DFT results

When the (0001) facet of rhombohedral ScNiBe2 (space group R-3m, #166) (spin-unpolarized) is calculated with r²SCAN, the work function φ is 2.93 eV. We ran r²SCAN on the (001) facet of orthorhombic Co3Si (space group Cmcm, #63) and found that its work function φ is 4.84 eV. When the (110) facet of orthorhombic V2PdAu2 (space group Immm, #71) is calculated with r²SCAN, the work function φ is 4.45 eV. When the (100) facet of cubic Mn3NiSi (space group P2_13, #198) is calculated with r²SCAN, the work function φ is 4.03 eV. When the (10-17) facet of rhombohedral La2Th3 (space group R-3m, #166) is calculated with r2SCAN+rVV10, the work function φ is 3.29 eV. When the (100) surface of Ca6Pt5RhF24 (space group P-1) is calculated with r²SCAN, the work function φ is 4.92 eV. When the (10-10) surface of Ti2Cr2AlC3 (space group P63/mmc) is calculated with r²SCAN, the work function φ is 4.18 eV. We ran r²SCAN on the (110) facet of cubic VMo (space group Fd-3m, #227) and found that its work function φ is 4.68 eV.